{"formula": "Si2CGe", "sg": "#35", "case": "uniaxially strained by +2% along [001]", "xc": "DFT-LDA", "density of states N(E) averaged over approximately EF ± 0.4 eV [states/eV per atom]": 0.059}
{"formula": "FeCo3", "sg": "Pmmn", "case": "at 2.5 GPa", "xc": "DFT (PBEsol)", "density of states N(E) averaged over approximately EF ± 0.4 eV [states/eV per atom]": 1.583, "spin polarization near the Fermi level [%]": 2.71, "max. atomic spin moment ms [μB]": 2.280}
{"formula": "FeCo2NiPd", "sg": "#1", "xc": "r2SCAN meta-GGA", "density of states N(E) averaged over approximately EF ± 0.4 eV [states/eV per atom]": 0.861, "spin polarization near the Fermi level [%]": -70.30, "max. atomic spin moment ms [μB]": 2.917}
{"formula": "nickelphosphide (Ni3P)", "xc": "DFT-LDA", "density of states N(E) averaged over approximately EF ± 0.4 eV [states/eV per atom]": 0.645}
{"formula": "Hf2ZrNbS8", "sg": "P3m1", "xc": "rMS-RPBEl", "density of states N(E) averaged over approximately EF ± 0.4 eV [states/eV per atom]": 0.218}
{"formula": "CGe13Si2", "sg": "P3m1", "case": "+2% biaxial strain in the (0001) plane, other dimensions held", "xc": "DFT (PBEsol)", "density of states N(E) averaged over approximately EF ± 0.4 eV [states/eV per atom]": 0.094, "energy relative to the unstrained structure [meV/atom]": 9.560, "mean in-plane normal stress in the tension-positive convention [GPa]": 3.553}
{"formula": "Sn2Si11C", "sg": "#44", "xc": "v2-sregTM", "density of states N(E) averaged over approximately EF ± 0.4 eV [states/eV per atom]": 0.123}
{"formula": "KHf2PbO6", "sg": "#15", "xc": "DFT (PBEsol)", "density of states N(E) averaged over approximately EF ± 0.4 eV [states/eV per atom]": 0.213}